Calculated properties

Calculations on Mo2W (space group P-3m1) with GGA-PBEsol yield a cell parameter a of 4.437 Å, a unit-cell edge length c of 2.717 Å, a density of 13.47 g/cc and a mean nearest-neighbor separation of 2.715 Å.